We ran r²SCAN+U on Bi₂NiGaO₆ (R3, rhombohedral) and found that its mean electron effective mass is 4.00 m_e.